Computed values

cubic actinium trihydride in Fm-3m, no. 225 by r2SCAN -> mass density 7.77 g/cm3, energy relative to the most stable decomposition products -47 meV atom⁻¹, cohesive energy per atom 3.31 eV per atom
monoclinic TaZrTe6 in P2_1/m, no. 11 by r²SCAN+rVV10 -> mass density 7.51 g/cm3, energy relative to the most stable decomposition products 21 meV atom⁻¹, cohesive energy per atom 4.24 eV per atom, density of states at the Fermi energy 0.31 per eV per atom
EuCl2 in Fm-3m by r²SCAN+rVV10 -> mass density 4.52 g/cm3, energy relative to the most stable decomposition products 24 meV atom⁻¹, cohesive energy per atom 4.49 eV per atom; vs lab value: EuCl2 (Pnma): density = 4.88 g/cm³
hexagonal LuHSe in P-6m2, no. 187 by r2SCAN -> mass density 9.07 g/cm3, energy relative to the most stable decomposition products -84 meV atom⁻¹, cohesive energy per atom 4.61 eV per atom
chalcopyrite silver gallium sulfide in I-42d, no. 122 by r2SCAN -> mass density 4.66 g/cm3, energy relative to the most stable decomposition products -79 meV atom⁻¹, cohesive energy per atom 3.54 eV per atom; vs lab value: density = 4.58 g/cm³
rhombohedral BiNaTeS in R3m, no. 160 by r2SCAN -> mass density 5.77 g/cm3, energy relative to the most stable decomposition products 21 meV atom⁻¹, cohesive energy per atom 2.88 eV per atom
TaIn3 in I4/mmm by r2SCAN -> mass density 10.55 g/cm3, cohesive energy per atom 3.62 eV per atom, density of states at the Fermi energy 0.212 per eV per atom
cubic ZnLi2Si in F-43m, no. 216 by r2SCAN -> mass density 3.29 g/cm3, energy relative to the most stable decomposition products 32 meV atom⁻¹, cohesive energy per atom 2.61 eV per atom
monoclinic Y2CaTe4 in P2/m, no. 10 by r²SCAN+rVV10 -> mass density 5.04 g/cm3, energy relative to the most stable decomposition products 13 meV atom⁻¹, cohesive energy per atom 4.72 eV per atom
monoclinic NbSe2Cl2 in C2/m, no. 12 by r²SCAN+D4 -> mass density 4.49 g/cm3, energy relative to the most stable decomposition products -4 meV atom⁻¹
tetragonal AgCsH2 in I4/mcm, no. 140 by r²SCAN+rVV10 -> mass density 4.58 g/cm3, energy relative to the most stable decomposition products 33 meV atom⁻¹, cohesive energy per atom 2.27 eV per atom
NaMg4GaP4 in C2/m by LAK -> mass density 2.62 g/cm3
triclinic W4CsS8 in P-1, no. 2 by r²SCAN+rVV10 -> mass density 5.86 g/cm3, energy relative to the most stable decomposition products 46 meV atom⁻¹
AlMoB MAB phase in Cmcm, no. 63 by r2SCAN -> mass density 6.41 g/cm3, cohesive energy per atom 5.62 eV per atom, density of states at the Fermi energy 0.22 per eV per atom; vs lab value: density = 6.373 g/cm³
cubic YTl2LiCl6 in Fm-3m, no. 225 by r²SCAN+rVV10 -> mass density 4.54 g/cm3, energy relative to the most stable decomposition products 29 meV atom⁻¹, cohesive energy per atom 3.86 eV per atom; vs lab value: YTl2LiCl6 (phase not stated): density = 4.58 g/cm³ (single crystal, 1% Ce-doped)
monoclinic Sn3PbSe2S2 in Pm, no. 6 by rev-vdW-DF2 -> mass density 6.18 g/cm3, energy relative to the most stable decomposition products 21 meV atom⁻¹